Relaxed structures from a DFT study of these cases:
- an N dangling bond (backed by three Ga) with added F near the interface of Si3N4 on the polar faces of GaN
- an N dangling bond (backed by three Ga) near the interface of Si3N4 on the polar faces of GaN

They can include metastable forms and reference structures, such as a clean host or a free molecule. Learned potentials proposed many of the starting structures, and made any amorphous part.

A periodic cell (FGa75H20N146Si50), relaxed in HSE06:
292
Lattice="11.4786 0 0 -0.4415 11.4701 0 -0.2932 -0.2245 23.9293" pbc="T T T"
H 7.218 10.293 0.008
N 10.159 1.232 0.442
N 0.028 6.629 0.541
N 9.183 4.405 0.682
N 6.992 1.96 0.822
N 3.837 2.711 0.835
N 0.759 3.563 0.833
N 6.129 4.974 0.764
N 2.159 8.854 0.844
N 10.528 9.633 0.786
N 4.304 11.076 0.771
N 1.681 0.429 0.861
N 3.045 5.763 0.894
N 8.296 7.353 0.919
N 5.224 8.06 0.997
N 7.406 10.396 0.994
Ga 8.738 2.498 1.248
Ga 10.13 7.835 1.346
Ga 9.222 10.972 1.308
Ga 6.524 0.265 1.449
Ga 3.373 0.901 1.447
Ga 0.397 1.679 1.359
Ga 5.688 3.165 1.41
Ga 10.949 4.872 1.413
Ga 1.777 7.025 1.372
Ga 0.827 10.18 1.392
Ga 2.572 4.068 1.471
Ga 7.842 5.556 1.456
Ga 4.737 6.204 1.453
Ga 3.874 9.367 1.54
Ga 7.016 8.618 1.562
N 0.348 1.739 3.338
N 8.793 2.503 3.27
N 10.963 4.83 3.336
N 10.097 7.843 3.31
N 9.209 10.934 3.292
N 6.526 0.19 3.403
N 3.471 0.945 3.402
N 5.648 3.258 3.373
N 2.562 3.995 3.414
N 7.87 5.546 3.379
N 4.809 6.308 3.409
N 1.685 7.088 3.359
N 3.896 9.368 3.446
N 0.805 10.119 3.366
N 6.993 8.608 3.463
Ga 1.676 0.449 3.984
Ga 10.085 1.233 3.99
Ga 7.009 1.992 3.955
Ga 3.895 2.73 4.032
Ga 0.794 3.505 4.001
Ga 9.207 4.264 3.981
Ga 6.102 5.021 4.032
Ga 3.011 5.799 3.992
Ga -0.061 6.598 4.018
Ga 8.345 7.329 4.02
Ga 2.105 8.858 4.038
Ga 10.519 9.644 3.975
Ga 7.448 10.426 4.01
Ga 5.221 8.08 4.071
Ga 4.339 11.164 4.071
N 7.003 1.983 5.93
N 9.21 4.272 5.933
N 10.521 9.644 5.936
N 1.683 0.454 5.96
N 10.087 1.219 5.955
N 3.897 2.739 5.981
N 0.802 3.507 5.956
N 6.112 5.028 5.97
N 3.014 5.801 5.954
N -0.073 6.579 5.964
N 8.337 7.341 5.959
N 5.221 8.092 6
N 2.121 8.871 5.981
N 7.448 10.41 5.961
N 4.338 11.159 6.01
Ga 6.556 0.207 6.604
Ga 3.439 0.963 6.627
Ga 0.374 1.728 6.623
Ga 8.758 2.489 6.585
Ga 5.669 3.238 6.595
Ga 2.571 4.019 6.603
Ga 10.974 4.785 6.593
Ga 7.881 5.549 6.569
Ga 4.778 6.294 6.605
Ga 1.704 7.08 6.6
Ga 10.097 7.875 6.603
Ga 7 8.621 6.583
Ga 3.888 9.369 6.618
Ga 0.8 10.15 6.623
Ga 9.21 10.908 6.612
N 8.755 2.494 8.538
N 5.663 3.233 8.545
N 10.988 4.788 8.544
N 7.877 5.562 8.504
N 1.712 7.084 8.54
N 6.993 8.624 8.525
N 6.545 0.192 8.564
N 3.441 0.963 8.58
N 0.385 1.725 8.595
N 2.574 4.015 8.56
N 4.785 6.285 8.55
N 10.105 7.901 8.552
N 3.888 9.353 8.556
N 0.811 10.145 8.593
N 9.21 10.906 8.572
Ga 9.202 4.297 9.13
Ga -0.059 6.598 9.142
Ga 8.331 7.351 9.124
Ga 5.23 8.078 9.144
Ga 10.082 1.225 9.194
Ga 6.99 1.977 9.19
Ga 3.894 2.747 9.219
Ga 0.83 3.511 9.241
Ga 6.125 5.013 9.16
Ga 3.009 5.796 9.203
Ga 2.129 8.856 9.223
Ga 7.44 10.395 9.193
Ga 4.316 11.138 9.18
Ga 1.702 0.439 9.283
Ga 10.541 9.676 9.286
N 8.342 7.373 11.038
N 10.061 1.24 11.134
N 9.198 4.337 11.054
N 6.14 4.979 11.11
N 3.004 5.8 11.147
N -0.062 6.631 11.06
N 5.244 8.042 11.079
N 4.278 11.087 11.115
N 6.992 1.959 11.157
N 3.894 2.754 11.172
N 0.827 3.526 11.236
N 2.143 8.829 11.18
N 7.427 10.391 11.162
N 1.714 0.423 11.261
N 10.551 9.739 11.318
Ga 6.474 0.155 11.718
Ga 8.772 2.561 11.699
Ga 10.96 4.864 11.655
Ga 7.87 5.618 11.718
Ga 4.797 6.246 11.708
Ga 10.089 7.892 11.734
Ga 6.997 8.582 11.706
Ga 3.929 9.276 11.75
Ga 0.351 1.709 11.846
Ga 5.664 3.213 11.777
Ga 1.673 7.049 11.818
Ga 3.487 0.958 11.862
Ga 2.604 4.05 11.924
Ga 9.126 10.999 11.866
Ga 0.927 10.101 12.008
H 3.737 1.108 13.444
H 0.21 1.518 13.389
N 8.949 2.947 13.55
N 6.11 0.013 13.552
N 10.799 5.193 13.588
N 8.086 5.766 13.632
N 5.017 6.089 13.602
N 9.994 7.809 13.629
N 6.983 8.268 13.594
N 1.397 7.127 13.74
N 4.057 8.669 13.741
N 2.949 4.275 13.8
N 9.029 -0.003 13.938
N 5.577 3.125 13.873
H -0.014 4.53 14.01
N 1.567 9.81 13.958
H 6.546 3.379 14.091
Si 9.158 4.567 14.079
H 4.265 9.602 14.127
Si 8.4 7.407 14.15
Si 5.495 7.598 14.194
Si -0.221 6.831 14.265
Si 4.552 4.639 14.361
H 0.459 2.654 14.466
Si 2.382 8.333 14.482
H 9.326 10.972 14.488
Si 5.613 1.336 14.588
Si 6.963 11.18 14.621
Si 8.846 1.714 14.714
N 0.559 3.397 15.159
N 7.267 1.373 15.287
Si 2.18 3.91 15.273
Si 0.903 10.596 15.253
N 1.531 0.802 15.506
N 9.21 4.32 15.745
N 10.681 10.647 15.676
N 3.372 2.741 15.845
N 4.664 0.466 15.903
N 10.11 1.835 15.907
N 5.695 7.642 15.903
N 8.47 7.85 15.854
N 6.591 10.169 15.92
N -0.39 6.782 16.013
N 4.702 4.83 16.09
Si 10.62 3.458 16.174
N 2.808 8.038 16.169
Si -0.089 0.803 16.28
Si 3.028 1.179 16.279
H 9.047 5.106 16.358
N 1.951 5.253 16.404
Si 7.039 8.583 16.433
Si 9.807 7.579 16.897
Si 4.38 7.925 16.899
N 1.294 10.025 16.891
Si 5.277 10.863 16.914
Si 4.535 3.34 16.983
H 6.417 2.051 17.056
Si 3.446 5.393 17.206
Si 0.494 5.749 17.155
Si -0.357 10.196 17.295
N 4.25 9.575 17.516
N 11.072 4.214 17.613
Si 2.516 9.161 17.595
N 5.692 2.353 17.711
H 6.815 6.051 17.848
N 2.594 1.359 17.923
N 10.308 8.912 17.933
N -0.135 0.314 17.999
N 9.404 6.43 18.091
N 4.066 6.698 18.101
N 7.093 8.767 18.144
N 6.855 0.119 18.162
N 3.502 4.002 18.203
H 2.056 0.615 18.339
N 0.607 6.747 18.586
H 8.748 2.144 18.68
Si 7.934 5.992 18.802
Si 2.678 2.73 18.94
Si 7.379 10.361 18.864
Si 5.91 1.276 19.139
N 9.661 2.209 19.118
Si 10.07 3.892 19.052
N 8.363 4.426 19.341
N 2.114 8.846 19.327
Si 10.375 0.685 19.416
Si 10.573 6.514 19.375
N 8.988 10.674 19.489
Si 10.116 9.298 19.633
Si 6.51 8.127 19.711
Si 4.286 6.283 19.825
N 4.981 -0.058 19.929
Si 1.609 7.266 19.934
N 1.305 3.034 19.965
N 3.814 2.294 20.125
N 10.937 4.981 20.078
N 5.435 4.899 20.17
N 7.504 6.864 20.249
N 2.57 5.863 20.268
N 9.902 7.776 20.315
N 4.904 7.934 20.258
N 6.653 9.757 20.302
N 6.401 2.475 20.353
Si 7.118 4.038 20.435
N 2.144 0.322 20.496
Si 1.134 4.662 20.612
N -0.016 9.891 20.581
Si 1.73 10.066 20.566
Si 3.78 0.728 20.796
Si 4.901 3.362 20.751
Si 4.803 9.761 20.788
Si 1.14 1.605 21.048
N 11.002 0.938 21.134
H -0.373 10.702 21.098
N 0.699 7.363 21.547
Si 8.696 7.384 21.467
H 0.155 8.223 21.495
N 3.16 9.904 21.648
Si 7.276 10.115 21.897
N 8.388 0.297 22.131
N 7.379 4.272 22.173
N 0.779 4.832 22.322
N 8.215 8.764 22.312
H 7.577 0.84 22.441
N 4.527 3.622 22.413
N 9.545 6.03 22.361
N 5.559 10.235 22.361
N 4.069 0.936 22.474
Si 9.819 1.264 22.495
N 1.679 2.304 22.536
N 10.133 3.035 22.524
H 5.539 6.08 22.527
Si -0.167 6.235 22.639
Si 8.977 4.393 22.833
Si 5.8 4.703 22.934
Si 4.067 10.83 22.944
Si 3.43 2.404 23.04
Si 0.385 3.354 23.039
F 4.815 7.885 23.503
H 10.162 9.39 23.696
H 7.953 7.282 23.839
H 1.945 8.633 23.755

A periodic cell (FGa75H20N146Si50, charge -1, net moment 1 μB), relaxed in HSE06:
292
Lattice="11.4786 0 0 -0.4415 11.4701 0 -0.2932 -0.2245 23.9293" pbc="T T T"
H 7.216 10.304 0.02
N 10.166 1.238 0.444
N 0.031 6.624 0.545
N 9.187 4.412 0.686
N 7.008 1.968 0.847
N 3.836 2.701 0.843
N 0.764 3.565 0.832
N 6.133 4.966 0.778
N 10.521 9.643 0.816
N 1.689 0.425 0.908
N 3.039 5.768 0.916
N 8.315 7.358 0.934
N 4.338 11.116 0.858
N 2.082 8.848 0.996
N 7.411 10.406 1.006
N 5.274 8.04 1.226
Ga 8.748 2.505 1.252
Ga 9.217 10.984 1.315
Ga 0.407 1.683 1.363
Ga 5.687 3.159 1.412
Ga 10.954 4.873 1.412
Ga 4.743 6.217 1.437
Ga 1.765 7.013 1.425
Ga 10.143 7.838 1.356
Ga 6.519 0.274 1.466
Ga 3.399 0.888 1.469
Ga 2.584 4.061 1.465
Ga 7.842 5.563 1.46
Ga 3.889 9.352 1.521
Ga 0.805 10.195 1.466
Ga 7.038 8.628 1.587
N 8.802 2.508 3.283
N 10.966 4.832 3.341
N 10.107 7.844 3.327
N 9.214 10.942 3.307
N 6.539 0.196 3.432
N 3.472 0.949 3.435
N 0.35 1.746 3.351
N 5.652 3.256 3.384
N 2.567 3.992 3.42
N 7.876 5.549 3.387
N 4.81 6.297 3.429
N 1.685 7.075 3.407
N 0.796 10.131 3.43
N 7.022 8.618 3.503
N 3.894 9.371 3.479
Ga 1.681 0.461 4.003
Ga 10.091 1.238 3.998
Ga 7.015 1.995 3.96
Ga 3.9 2.73 4.039
Ga 0.8 3.509 4.004
Ga 9.213 4.267 3.985
Ga 6.107 5.019 4.033
Ga 3.018 5.792 4.002
Ga -0.06 6.595 4.036
Ga 8.356 7.329 4.032
Ga 2.114 8.86 4.049
Ga 10.513 9.647 3.999
Ga 7.457 10.436 4.028
Ga 5.225 8.085 4.057
Ga 4.344 11.159 4.075
N 7.009 1.986 5.942
N 9.216 4.271 5.942
N 1.685 0.459 5.982
N 10.092 1.22 5.968
N 3.902 2.741 5.995
N 0.807 3.509 5.965
N 6.119 5.026 5.978
N 3.02 5.797 5.97
N -0.073 6.577 5.984
N 8.345 7.337 5.975
N 5.229 8.089 6.004
N 2.123 8.87 6.001
N 10.519 9.643 5.959
N 7.455 10.413 5.982
N 4.344 11.161 6.025
Ga 6.559 0.209 6.608
Ga 3.446 0.963 6.632
Ga 0.378 1.73 6.631
Ga 8.762 2.489 6.589
Ga 5.674 3.238 6.599
Ga 2.576 4.017 6.61
Ga 10.978 4.783 6.6
Ga 7.886 5.546 6.572
Ga 4.785 6.295 6.603
Ga 1.71 7.078 6.604
Ga 10.1 7.873 6.616
Ga 7.003 8.62 6.581
Ga 3.895 9.366 6.614
Ga 0.804 10.15 6.628
Ga 9.213 10.91 6.624
N 8.759 2.492 8.544
N 7.882 5.559 8.51
N 1.717 7.08 8.546
N 6.998 8.622 8.529
N 6.55 0.191 8.572
N 3.446 0.962 8.589
N 0.388 1.724 8.605
N 5.667 3.231 8.552
N 2.577 4.011 8.569
N 10.993 4.784 8.552
N 4.79 6.281 8.553
N 10.11 7.899 8.565
N 3.894 9.35 8.558
N 0.815 10.144 8.602
N 9.215 10.905 8.584
Ga 9.206 4.294 9.132
Ga -0.053 6.594 9.143
Ga 8.334 7.348 9.125
Ga 5.235 8.075 9.141
Ga 10.087 1.224 9.199
Ga 6.994 1.975 9.191
Ga 3.898 2.744 9.223
Ga 0.835 3.508 9.247
Ga 6.129 5.011 9.16
Ga 3.015 5.793 9.202
Ga 2.135 8.853 9.219
Ga 7.443 10.392 9.193
Ga 4.319 11.135 9.178
Ga 1.706 0.438 9.285
Ga 10.546 9.675 9.291
N 8.347 7.368 11.038
N 10.065 1.236 11.138
N 9.202 4.332 11.054
N 6.145 4.974 11.11
N 3.008 5.794 11.148
N -0.058 6.625 11.061
N 5.248 8.036 11.077
N 4.281 11.083 11.115
N 6.995 1.956 11.158
N 3.898 2.75 11.178
N 0.832 3.521 11.242
N 2.149 8.824 11.175
N 7.431 10.386 11.163
N 1.718 0.42 11.264
N 10.555 9.735 11.322
Ga 6.478 0.151 11.714
Ga 8.776 2.556 11.696
Ga 10.964 4.858 11.654
Ga 7.875 5.613 11.714
Ga 4.801 6.24 11.706
Ga 10.094 7.888 11.73
Ga 7 8.576 11.702
Ga 3.934 9.271 11.745
Ga 0.354 1.705 11.849
Ga 5.668 3.21 11.779
Ga 1.677 7.045 11.812
Ga 3.491 0.953 11.864
Ga 2.607 4.046 11.928
Ga 9.129 10.994 11.869
Ga 0.933 10.096 12.003
H 3.74 1.103 13.445
H 0.21 1.515 13.392
N 6.112 0.008 13.545
N 8.954 2.941 13.544
N 10.803 5.183 13.584
N 8.091 5.757 13.626
N 5.019 6.079 13.599
N 9.999 7.798 13.623
N 6.986 8.255 13.586
N 1.4 7.122 13.732
N 4.065 8.663 13.731
N 2.949 4.272 13.803
N 9.034 -0.011 13.929
N 5.581 3.12 13.871
N 1.577 9.807 13.939
H -0.01 4.521 14.01
H 6.549 3.377 14.09
Si 9.162 4.559 14.075
Si 8.404 7.396 14.141
H 4.273 9.594 14.121
Si 5.499 7.588 14.188
Si -0.216 6.82 14.259
Si 4.552 4.633 14.365
H 0.463 2.653 14.464
Si 2.389 8.327 14.468
H 9.333 10.968 14.483
Si 5.617 1.33 14.585
Si 6.967 11.173 14.611
Si 8.852 1.706 14.706
N 0.563 3.393 15.16
Si 0.91 10.601 15.228
N 7.274 1.366 15.274
Si 2.187 3.9 15.28
N 1.542 0.805 15.491
N 10.688 10.651 15.647
N 9.209 4.311 15.739
N 3.387 2.736 15.837
N 8.474 7.837 15.84
N 4.674 0.462 15.897
N 10.116 1.828 15.894
N 5.701 7.627 15.894
N 6.591 10.155 15.899
N -0.386 6.761 16.002
N 4.705 4.824 16.09
N 2.816 8.022 16.147
Si 10.618 3.45 16.172
Si -0.078 0.803 16.267
Si 3.038 1.177 16.276
H 9.048 5.096 16.355
N 1.957 5.231 16.42
Si 7.044 8.572 16.418
Si 9.811 7.564 16.882
Si 4.388 7.906 16.894
N 1.298 10.02 16.851
Si 5.289 10.857 16.91
H 6.452 2.058 17.022
Si 4.553 3.329 16.98
Si 3.452 5.367 17.224
Si 0.491 5.728 17.153
Si -0.352 10.19 17.268
Si 2.513 9.144 17.548
N 4.253 9.564 17.495
N 11.063 4.203 17.61
N 5.738 2.367 17.685
H 6.809 6.038 17.844
N 2.616 1.361 17.914
N 10.313 8.902 17.9
N -0.129 0.306 17.976
N 6.894 0.123 18.121
N 9.399 6.42 18.075
N 4.069 6.684 18.094
N 7.105 8.757 18.123
N 3.533 3.972 18.215
H 2.11 0.607 18.349
N 0.593 6.719 18.575
H 8.747 2.133 18.664
Si 7.933 5.985 18.793
Si 7.399 10.357 18.831
Si 2.718 2.699 18.98
Si 5.961 1.301 19.117
N 9.662 2.2 19.097
Si 10.062 3.882 19.054
N 2.063 8.823 19.238
N 8.36 4.427 19.344
Si 10.385 0.679 19.402
Si 10.563 6.498 19.367
N 8.999 10.669 19.455
Si 10.107 9.287 19.598
Si 6.515 8.12 19.697
Si 4.291 6.287 19.828
N 5.05 0.009 19.87
Si 1.598 7.262 19.908
N 1.309 3.049 19.951
N 10.927 4.971 20.079
N 3.798 2.243 20.2
N 5.416 4.889 20.202
N 7.507 6.855 20.24
N 4.913 7.935 20.228
N 6.423 2.493 20.34
N 2.568 5.869 20.252
N 9.896 7.771 20.292
N 6.684 9.754 20.269
N 2.1 0.352 20.406
Si 7.102 4.068 20.442
Si 1.7 10.099 20.418
N -0.027 9.888 20.521
Si 1.135 4.663 20.604
Si 4.851 9.837 20.699
Si 3.771 0.581 20.833
Si 4.901 3.318 20.771
Si 1.139 1.617 21.026
N 10.997 0.943 21.119
H -0.375 10.692 21.055
N 3.184 10.101 21.337
N 0.697 7.366 21.528
Si 8.699 7.382 21.46
H 0.159 8.229 21.478
Si 7.269 10.108 21.887
N 8.396 0.291 22.125
N 7.368 4.311 22.181
N 0.783 4.831 22.317
N 8.218 8.759 22.3
N 5.571 10.239 22.308
H 7.579 0.83 22.423
N 4.556 3.558 22.44
N 9.554 6.035 22.359
N 4.013 0.806 22.531
Si 9.82 1.265 22.487
N 1.671 2.284 22.531
N 10.129 3.039 22.523
H 5.447 6.09 22.595
Si -0.157 6.237 22.639
Si 8.975 4.402 22.837
Si 3.445 2.319 23.042
Si 0.393 3.348 23.035
Si 5.78 4.696 22.951
Si 4.029 10.62 22.994
F 3.677 8.955 23.325
H 10.19 9.41 23.725
H 7.965 7.294 23.855
H 1.875 8.626 23.912

A periodic cell (FGa75H20N146Si50, charge -2), relaxed in HSE06:
292
Lattice="11.4786 0 0 -0.4415 11.4701 0 -0.2932 -0.2245 23.9293" pbc="T T T"
H 2.151 8.848 0.039
H 7.247 10.269 0.046
N 10.174 1.234 0.449
N 0.034 6.625 0.551
N 9.19 4.414 0.694
N 3.84 2.693 0.847
N 0.77 3.564 0.839
N 6.133 4.965 0.789
N 10.54 9.643 0.834
N 1.704 0.419 0.929
N 7.018 1.969 0.859
N 3.054 5.767 0.942
N 4.373 11.129 0.88
N 8.321 7.36 0.958
N 7.429 10.395 1.031
N 5.28 8.056 1.124
N 2.091 8.835 1.052
Ga 8.755 2.508 1.26
Ga 9.223 10.97 1.329
Ga 0.42 1.679 1.367
Ga 5.692 3.166 1.419
Ga 10.959 4.875 1.418
Ga 4.762 6.318 1.428
Ga 1.777 7.004 1.446
Ga 10.138 7.84 1.368
Ga 6.547 0.267 1.482
Ga 3.419 0.876 1.485
Ga 2.604 4.066 1.476
Ga 7.835 5.571 1.468
Ga 3.959 9.299 1.502
Ga 0.826 10.187 1.495
Ga 6.957 8.596 1.585
N 8.811 2.505 3.294
N 10.971 4.829 3.35
N 10.119 7.84 3.341
N 9.226 10.942 3.323
N 0.357 1.744 3.36
N 5.66 3.245 3.394
N 2.57 3.98 3.433
N 7.881 5.543 3.4
N 1.69 7.066 3.433
N 6.554 0.193 3.451
N 3.48 0.948 3.452
N 4.806 6.268 3.462
N 7.047 8.62 3.53
N 3.894 9.379 3.493
N 0.8 10.131 3.456
Ga 1.69 0.459 4.01
Ga 10.098 1.234 4.004
Ga 7.022 1.99 3.965
Ga 3.908 2.726 4.046
Ga 0.805 3.506 4.007
Ga 9.216 4.267 3.988
Ga 6.105 5.015 4.037
Ga 3.031 5.782 4.009
Ga -0.053 6.592 4.046
Ga 8.359 7.331 4.034
Ga 5.234 8.074 3.999
Ga 2.131 8.858 4.049
Ga 10.519 9.643 4.009
Ga 7.467 10.422 4.032
Ga 4.353 11.148 4.076
N 1.69 0.458 5.994
N 10.098 1.217 5.979
N 7.015 1.984 5.954
N 3.907 2.738 6.007
N 0.811 3.505 5.974
N 9.223 4.267 5.951
N 6.128 5.017 5.992
N 3.019 5.789 5.988
N -0.07 6.572 5.998
N 8.353 7.329 5.988
N 5.233 8.085 5.993
N 2.126 8.866 6.013
N 10.523 9.639 5.974
N 7.462 10.413 5.997
N 4.35 11.161 6.037
Ga 6.565 0.205 6.608
Ga 3.453 0.959 6.633
Ga 0.383 1.728 6.635
Ga 8.767 2.486 6.592
Ga 5.679 3.236 6.603
Ga 2.58 4.014 6.614
Ga 10.982 4.779 6.604
Ga 7.891 5.543 6.574
Ga 4.792 6.297 6.588
Ga 1.714 7.075 6.604
Ga 10.103 7.869 6.62
Ga 7.001 8.614 6.566
Ga 3.906 9.358 6.601
Ga 0.81 10.146 6.628
Ga 9.217 10.907 6.629
N 7.885 5.555 8.518
N 7.001 8.619 8.528
N 6.553 0.189 8.58
N 3.448 0.96 8.596
N 0.39 1.722 8.614
N 8.762 2.49 8.553
N 5.669 3.227 8.562
N 2.579 4.007 8.578
N 10.995 4.78 8.561
N 4.792 6.278 8.553
N 1.718 7.077 8.553
N 10.113 7.897 8.574
N 3.897 9.348 8.558
N 0.817 10.143 8.608
N 9.218 10.903 8.594
Ga 9.208 4.292 9.133
Ga -0.051 6.591 9.144
Ga 8.335 7.347 9.121
Ga 5.237 8.072 9.132
Ga 10.089 1.221 9.201
Ga 6.996 1.972 9.193
Ga 3.901 2.741 9.225
Ga 0.837 3.506 9.249
Ga 6.129 5.01 9.156
Ga 3.019 5.792 9.198
Ga 2.139 8.851 9.214
Ga 7.444 10.387 9.189
Ga 4.322 11.13 9.174
Ga 1.709 0.436 9.286
Ga 10.55 9.672 9.291
N 8.346 7.367 11.039
N 10.066 1.234 11.143
N 9.202 4.33 11.058
N 6.145 4.973 11.111
N 3.008 5.793 11.148
N -0.059 6.623 11.065
N 5.249 8.034 11.075
N 4.28 11.082 11.115
N 6.995 1.954 11.163
N 3.898 2.749 11.183
N 0.831 3.519 11.247
N 2.149 8.822 11.175
N 7.431 10.384 11.164
N 1.72 0.42 11.27
N 10.556 9.733 11.326
Ga 6.477 0.149 11.712
Ga 8.775 2.555 11.696
Ga 10.963 4.856 11.654
Ga 7.874 5.612 11.712
Ga 4.801 6.24 11.702
Ga 10.093 7.886 11.729
Ga 6.998 8.574 11.699
Ga 3.934 9.269 11.739
Ga 5.669 3.21 11.779
Ga 1.677 7.043 11.809
Ga 3.494 0.952 11.863
Ga 0.355 1.703 11.851
Ga 2.607 4.046 11.927
Ga 9.129 10.991 11.867
Ga 0.934 10.094 12.001
H 3.752 1.106 13.448
H 0.208 1.513 13.394
N 6.105 0.006 13.544
N 8.951 2.941 13.544
N 10.799 5.183 13.585
N 8.087 5.756 13.626
N 5.014 6.08 13.597
N 9.994 7.797 13.623
N 6.982 8.254 13.584
N 1.394 7.124 13.73
N 4.062 8.663 13.727
N 2.941 4.275 13.803
N 9.027 -0.011 13.93
N 5.575 3.123 13.872
N 1.576 9.809 13.935
H -0.015 4.521 14.013
H 6.543 3.378 14.093
Si 9.158 4.559 14.075
Si 8.399 7.396 14.141
H 4.27 9.594 14.116
Si 5.495 7.588 14.187
Si -0.22 6.819 14.259
Si 4.545 4.636 14.363
H 0.456 2.652 14.465
Si 2.386 8.328 14.462
H 9.326 10.969 14.484
Si 5.605 1.329 14.581
Si 6.959 11.174 14.612
Si 8.845 1.705 14.703
N 0.556 3.392 15.161
Si 0.905 10.605 15.221
N 7.266 1.367 15.269
Si 2.181 3.901 15.28
N 1.538 0.808 15.487
N 10.682 10.654 15.64
N 9.2 4.309 15.739
N 3.386 2.737 15.831
N 8.467 7.838 15.838
N 4.668 0.464 15.899
N 10.108 1.827 15.891
N 5.696 7.628 15.893
N 6.582 10.154 15.897
N -0.395 6.757 16
N 4.695 4.829 16.086
N 2.814 8.021 16.138
Si 10.61 3.447 16.172
Si -0.084 0.803 16.266
Si 3.033 1.181 16.275
H 9.039 5.092 16.357
N 1.947 5.23 16.419
Si 7.038 8.574 16.42
N 1.291 10.021 16.838
Si 9.804 7.561 16.881
Si 4.383 7.905 16.894
Si 5.284 10.86 16.914
H 6.452 2.067 17.002
Si 4.549 3.334 16.978
Si 3.442 5.367 17.224
Si 0.479 5.721 17.154
Si -0.359 10.189 17.262
Si 2.502 9.136 17.534
N 4.244 9.564 17.492
N 11.052 4.199 17.61
N 5.747 2.38 17.672
H 6.8 6.045 17.844
N 2.604 1.372 17.908
N 10.305 8.902 17.892
N -0.138 0.304 17.971
N 6.904 0.131 18.108
N 9.389 6.42 18.072
N 4.059 6.684 18.09
N 7.098 8.759 18.124
N 3.527 3.972 18.21
H 2.096 0.621 18.345
N 0.576 6.705 18.572
H 8.743 2.128 18.651
Si 7.924 5.989 18.794
Si 7.392 10.36 18.832
Si 2.712 2.704 18.986
Si 5.982 1.322 19.108
N 9.654 2.197 19.092
Si 10.05 3.881 19.057
N 2.024 8.808 19.2
N 8.351 4.43 19.342
Si 10.379 0.679 19.406
Si 10.55 6.495 19.37
N 8.991 10.67 19.45
Si 10.095 9.286 19.592
Si 6.504 8.121 19.705
Si 4.286 6.288 19.83
N 5.076 0.051 19.856
N 1.295 3.057 19.946
Si 1.584 7.259 19.9
N 10.913 4.969 20.081
N 3.782 2.251 20.209
N 5.406 4.89 20.196
N 2.558 5.87 20.244
N 7.501 6.856 20.241
N 4.904 7.931 20.221
N 6.424 2.508 20.333
N 9.884 7.772 20.288
N 6.674 9.758 20.269
N 2.075 0.37 20.375
Si 1.687 10.112 20.362
Si 7.094 4.083 20.45
N -0.036 9.892 20.498
Si 1.123 4.666 20.607
Si 4.843 9.863 20.683
Si 3.757 0.563 20.808
Si 4.896 3.316 20.775
Si 1.127 1.625 21.024
H -0.38 10.691 21.042
N 10.985 0.945 21.119
N 3.181 10.142 21.202
N 0.687 7.363 21.519
Si 8.693 7.385 21.467
H 0.155 8.23 21.472
Si 7.25 10.11 21.899
N 8.383 0.293 22.135
N 7.367 4.315 22.184
N 0.776 4.833 22.318
N 8.213 8.768 22.292
N 5.543 10.233 22.304
N 4.561 3.546 22.445
N 9.552 6.039 22.361
N 3.98 0.798 22.518
H 7.573 0.831 22.456
Si 9.813 1.264 22.501
N 1.663 2.286 22.53
N 10.126 3.039 22.528
H 5.438 6.076 22.587
Si -0.159 6.241 22.65
Si 8.972 4.405 22.847
Si 3.438 2.318 23.047
Si 0.39 3.35 23.044
Si 5.774 4.696 22.972
Si 4.037 10.669 23.028
F 3.428 9.138 23.248
H 10.219 9.415 23.744
H 7.95 7.292 23.881
